DFT results

a-In-Ga-O (cation ratio In:Ga = 1:1), O atom (neighbours Ga at 1.88 Å (which has 5 O), In at 2.05 Å (6 O), In at 2.32 Å (7 O)), non-defective cell, melt-quench realization 1, spectrum broadened by 1 eV, photon energies calibrated using the experimental ZnO peak by LAK with a full core hole on r2SCAN geometries (remark: not checked against measurements; a learned potential made the glass) => maximum cross-section σ_max of the 1st of 2 O K-edge absorption peaks 1.21 Mb, O K-edge XAS intensity at the top of peak 2 of 2 (as a cross section) 0.55 Mb
(CH₃)₃CN-covered Si-terminated TaSi₂(101̄2), surface cell area 2.04 nm² by optB88-vdW//rev-vdW-DF2 (remark: not checked against measurements; the surface itself rearranges; a forced packing, past saturation) => mean formation energy per adsorbate at 4.4 per nm², referenced to CH₄(g), NH₃(g) and H₂(g) 2.50 eV
Ru(Me-amd)2(CO)2 adsorbed on Ru(10-15), Me-amd: N,N'-dimethylacetamidinate by rev-vdW-DF2 (remark: some starts fell apart, so it may be short-lived) => shortest Ru_ads–Ru_surf distance 2.96 angstrom, shortest adsorbate-to-substrate N–Ru bond distance 2.01 angstrom, shortest adsorbate-to-substrate C–Ru bond distance 2.03 angstrom, shortest adsorbate-to-substrate O–Ru bond distance 2.22 angstrom, longest intra-adsorbate Ru-N bond length 2.48 angstrom, longest intra-adsorbate C-N bond length 1.47 angstrom
Cu-doped Σ3 (111)[11̄0] symmetric tilt grain boundary of fcc Rh, one segregated atom for every 0.75 nm² of boundary by PBEsol (remark: only its sign in r2SCAN was checked against measurements) => Rice-Wang change in cleavage work per impurity atom (negative when embrittling), impurity at its minimum-energy site on either cleaved surface -0.29 eV
low-density amorphous InGaZnO₄ (4.75 g/cm³), Zn atom (bonded to 4 O; 3.64 Å from the defect) at interstitial H (charge -1; as H on metal; nearest metals Ga at 1.7 Å, Zn at 1.7 Å, Zn at 3.4 Å, In at 3.6 Å and Zn at 3.6 Å) by r2SCAN (remark: not checked against measurements; a learned potential made the glass; usually not the lowest form at this charge; without the cell's charged background, about 0.2 eV higher per unit of positive charge; with the core hole its sign may differ) => Zn 1s binding energy shift in the initial-state approximation, relative to the Zn mean in the pristine film -0.24 eV, initial-state ΔBE(Zn 1s) vs. the same atom without the defect -0.35 eV
tetragonal (P42/nmc) HfO2 with Be on 9.38% of the cation sites and compensating vacancies on 4.69% of the O sites, stress-free, one quasi-random Hf29Be3O61 cell by LDA (remark: not checked against measurements; the tetragonal cell is distorted, and is tetragonal only on average) => average high-frequency dielectric constant ε∞ 4.86
Al3Ta in I4/mmm, (211) surface, outer planes as cut: Ta/Al/Al/Al at depths of 0.0/0.4/0.8/1.3 Å, axes: 3.8 × 3.8 × 8.6 Å by RPBE//rev-vdW-DF2 (remark: not checked against measurements) => vacuum work function 3.63 eV [expt.: Al3Ta (phase not stated): work function = 3 eV (1500 K, approximate)]
hydroxylated anatase TiO2(001), with 4.7 terminal OH per nm², after replacing 3.1 OH per nm² by Cl, 1.28 nm² cell by r2SCAN+rVV10 => ⟨q_Bader⟩ before modification, surface Ti sites taking up 1 added Cl 2.31 e, mean Bader charge of surface Ti bonded to 1 added Cl, after modification 2.27 e, mean Ti–O back-bond length before modification, for back bonds that stay intact, surface Ti bonded to 1 of the added Cl 1.916 angstrom, average backbond length to O after the modification for surface Ti bound to 1 of the added Cl (intact backbonds only) 1.916 angstrom
Zr(NEtMe)4 adsorbed on a free sheet of graphene, coverage 0.77 per nm², intact by r2SCAN+rVV10 (remark: not checked against measurements) => E_slab+ads − E_slab − E_ads,free -0.78 eV
an isolated pair of neutral K and Sb atoms, lowest electronic state found, the interaction energy over the bare nuclei's repulsion by scalar-relativistic r2SCAN (remark: not checked against measurements) => interatomic screening function at 0.25 Å separation 0.180, interatomic screening function at 0.3 Å separation 0.143, interatomic screening function at 0.35 Å separation 0.112, interatomic screening function at 0.4 Å separation 0.0902, interatomic screening function at 0.45 Å separation 0.0738, interatomic screening function at 0.5 Å separation 0.0614
HF₂⁻ attack on SiH₃-Br in water leading to Si–Br cleavage, explicit solvation by 3 further H2O, 1 mol dm⁻³ etchant, by an associative mechanism by ωB97M-V/SMD//B3LYP-D4 (remark: this method missed its lab check; the change with temperature is unreliable; rough, as its top isn't a saddle) => activation free energy at 80 °C (largest rise from the reactants or any earlier minimum) 36.1 kJ/mol, log10(k_Eyring/s⁻¹) per bond at 80 °C with 1 mol/L etchant 7.5
rutile SnO₂ in #136, Gd(Sn) center by DD-RSH-CAM (remark: a lower state may be missing; the carriers may be the host's own; a charge may not be stable; a further charge may be stable; this method missed its lab check) => q_max (stable charge states) 1 e
the reaction N2H4* + F* → NH2NH* + HF* on Mo(110) by harmonic transition-state theory on RPBE//rev-vdW-DF2 => log10 of the reverse reaction rate per site in s⁻¹ at unit coverages and 300 °C 7.6
gas-phase reaction ReCp(CO)2(PH3) → ReCp(CO)2 + PH3 by CCSD(T)//PBE0-D3(BJ) (remark: not checked against measurements) => bond-breaking enthalpy at 298 K 233.0 kJ/mol
gas-phase reaction SiCl(CH3)3 + Si(OH)(OSiH3)3 → Si(OH)(CH3)3 + SiCl(OSiH3)3, second reactant: a molecular model of a lone silanol; surface modeled: silica by CCSD(T)//ωB97X-D3(BJ) (remark: not checked against measurements) => ΔH_rxn at 298 K 23.4 kJ/mol
180° polarization domain wall on (213̄0) in wurtzite-structure BeO, IDB*-type boundary kinked every 2½ cells, advancing by displacement of its kinks by r2SCAN+rVV10 (remark: not checked against measurements; small changes of the gap are unreliable) => theoretical energy band gap (of a single domain, on the supercell's k-mesh) 8.54 eV, theoretical energy band gap (with the walls, on the supercell's k-mesh) 8.45 eV, ΔE_VBM relative to a single domain 0.08 eV, Ec − Ec(single domain) -0.02 eV
amorphous WO₃ surface bearing 4.1 OH groups per square nanometer, a model of the native oxide on W metal, tetrakis(dimethylamido)hafnium adsorbed on a full inhibitor layer of trimethoxy(propyl)silane (bound by Si(nPr)(OMe)3 + H* → SiC5H13O2* + CH4O; 2.0 per nm²), less one molecule per cell,, 10 Pa gas pressure, 1.46 nm² cell by transition-state theory on optB88-vdW//r2SCAN+rVV10 (remark: not checked against measurements; one patch of a glass that a learned potential made; with estimated vibrations) => log10 of the equilibrium fractional coverage of the molecular (non-dissociated) precursor state at 250 °C, ignoring its reactions -2.5
gaseous MoOBr3, name: tribromooxomolybdenum by ωB97X-D3(BJ) => zero-point energy 0.163 eV, lowest harmonic vibrational frequency 25 1/cm, highest harmonic vibrational frequency 1116 1/cm
antipolar orthorhombic Pbca Hf₀.₅Zr₀.₅O₂ with a cerium cation fraction of 6.25%, unstressed, disorder represented by a single Hf₁₅Zr₁₅Ce₂O₆₄ quasirandom cell by PBEsol (remark: not checked against measurements) => E − E_Pca2_1 -9.8 meV per formula unit
AlCl₃* + RhCl₃* → AlCl₄* + RhCl₂* step on the (110) surface of RhAl with mixed Al/Rh termination by RPBE//rev-vdW-DF2 (remark: close to its periodic image, so may depend on the cell's size; an earlier saddle may be higher; further bonds break past the saddle) => barrier height from the separately adsorbed reactants 0.30 eV
Cu(111) (clean) vs. a-HfO₂ (6.7 OH nm⁻²), initial uptake of (cyclopentadienyl)tris(dimethylamido)hafnium after the inhibitor butylphosphonic acid (100 Pa; a layer with a one-molecule gap in each cell wherever it stays), under 10 Pa of precursor by transition-state theory on rev-vdW-DF2//r2SCAN+rVV10 (no better than guessing on published processes) (remark: this method missed its lab check on sticking probabilities; first steps on ideal surfaces, not a film's selectivity; one patch of a glass that a learned potential made; this approach missed its lab check on selectivity; uptake on Cu(111) is rough; uptake on HfO2 is rough) => log10(R_Cu(111)/R_HfO₂) for uptake at 150 °C -22.9, log10(R_Cu(111)/R_HfO₂) for uptake at 250 °C -17.7, log10(R_Cu(111)/R_HfO₂) for uptake at 350 °C -14.1
gas-phase reaction HfCl4 + HOSiH2OSiH2OH → Hf(OSiH2OSiH2OH)Cl3 + HCl, path: direct proton transfer from the second OH; second reactant: a molecular model of a pair of neighbouring silanols; surface modeled: silica by transition-state theory with Eckart tunneling on ωB97M-V//ωB97X-D3(BJ) (remark: not checked against measurements; overstated, as the saddle lies below the reactants) => log10 k_HPL at 100 °C (k in cm³/molecule/s) -9.6, log10 k_HPL at 200 °C (k in cm³/molecule/s) -9.7, log10 k_HPL at 300 °C (k in cm³/molecule/s) -10.5, log10 k_HPL at 400 °C (k in cm³/molecule/s) -11.2
SiOCH model surface of methylated a-SiO₂ (2.8 Si-CH₃/nm², 1.4 OH/nm²), reaction O-H* + MoCl5 → O-MoCl4* + HCl at a full inhibitor layer of bis(dimethylamino)dimethylsilane (bound by SiMe2(NMe2)2 + H* → SiC4H12N* + C2H7N; 0.7 per nm²), 10 Pa gas pressure, 1.45 nm² cell by transition-state theory on r2SCAN+rVV10 (remark: not checked against measurements; its electronic state is in doubt; one patch of a glass that a learned potential made; the adsorbed precursor is ionized, so this holds only at about one per cell; the slab may have a lower form; with estimated vibrations) => log10(net TOF / s⁻¹) at 250 °C, without competing reactions -15.3, log10(net TOF / s⁻¹) at 400 °C, without competing reactions -12.1, log10(net TOF / s⁻¹) at 550 °C, without competing reactions -10.0
amorphous indium gallium zinc oxide with an atomic ratio of In:Ga:Zn = 3:2:1, Ga atom (bonded to 4 O; 3.93 Å from the defect) at an O vacancy holding one H (charge -1; as H on metal; the missing O was bonded to 2 In and 2 Ga; nearest metals Ga at 2.0 Å, In at 2.1 Å, In at 2.2 Å, Ga at 2.2 Å and In at 3.5 Å) by LAK on r2SCAN geometries (remark: such values missed their lab check; a learned potential made the glass; metals trap two of the electrons, and in HSE06 such forms are almost never as stable as charge +1) => C_Q (e²qQ/h) of ⁷¹Ga 10.8 MHz
the reaction HCO* → CO* + H* on Si-terminated NiSi2(111) by r2SCAN+rVV10//rev-vdW-DF2 (remark: not checked against measurements) => reaction energy at infinite separation of the adsorbed species 0.45 eV
N replacing O in the TiN(001) / a-Al₂O₃ / TiN(001) stack with 5.2 O atoms per nm² in excess, N = 8.6×10¹³ cm⁻², a-Al₂O₃ site coordinated to 3 Al, 9.0 Å from the electrode's outermost plane at interface 1 by r2SCAN (remark: one site in one model; not checked against measurements) => formation energy at the Fermi energy of the electrode, using N₂ and O₂ molecules as chemical potential references 5.01 eV
(110) superlattice composed of the perovskites SrTiO₃ and BaTiO₃, 2 and 2 cation planes in turn, stress-free, space group Pc, pseudocubic axes a ≤ b, single domain at 0 K and fixed strain by r2SCAN+rVV10 with PBEsol's Born charges and ε∞ (remark: this method missed its lab check; the cell is polar, so this may be a frozen ferroelectric's response; omits the quantum motion that keeps real SrTiO3 non-polar) => static relative permittivity εr (lowest principal value) 57.0, middle principal value of the diagonalised static permittivity tensor 101, static dielectric constant εs (largest principal component) 172
clean TiN(100) surface, chlorotrimethylsilane adsorbed, 10 Pa gas pressure, 1.16 nm² cell by transition-state theory on r2SCAN+rVV10 (remark: not checked against measurements; its electronic state is in doubt) => log10 of the equilibrium fractional coverage of the molecular (non-dissociated) precursor state at 250 °C, ignoring its reactions -6.0
tetragonal P42/nmc Hf₀.₅Zr₀.₅O₂ with Ga and Ta substituting 12.5% and 12.5% of the cations, respectively, unstressed, disorder represented by a single Hf₁₂Zr₁₂Ga₄Ta₄O₆₄ quasirandom cell by r2SCAN+rVV10 (remark: this method missed its lab check; the tetragonal cell is distorted, and is tetragonal only on average; the cell is held, and may deform if free; linear only in small fields) => mean static dielectric constant at fixed strain 43.1, smallest principal static relative permittivity, strain-clamped 18.0, intermediate principal low-frequency dielectric constant at constant strain, ionic plus electronic 40.9, largest principal static dielectric constant at fixed strain 70.4
bcc Mo(110) / Al4-terminated Pnma Al3Ni(011) junction, layers listed bottom to top, 8:1 commensurate supercell, up to 2.2% strain, close-packed directions misaligned by 12° between successive crystals by r2SCAN (remark: this method missed its lab check; an idealized interface) => Mo/Al₃Ni work of adhesion, Mo lower and Al₃Ni upper 3.73 J/m2
adsorbed WI₄ on Si-terminated tetragonal WSi₂(112) by RPBE//rev-vdW-DF2 (remark: the same calculation in rev-vdW-DF2 missed its lab check; the surface itself rearranges; some starts fell apart, so it may be short-lived) => chemisorption or physisorption energy (negative if bound) -1.95 eV, formation energy referenced to solid W and gas-phase HI and H₂ -2.28 eV
gas-phase reaction AsH2(CF3) → AsH2 + CF3 by PBE0-D3(BJ) => d_reactant(As-C), leaving ligand 2.006 angstrom, total Wiberg-Mayer bond order to the leaving ligand 0.91, relaxed bond stiffness (inverse compliance) of the bond being cleaved 229 N/m, Σq_Bader over the atoms of the leaving ligand, reactant state -0.39 e, vertical bond dissociation energy, electronic energy only 279 kJ/mol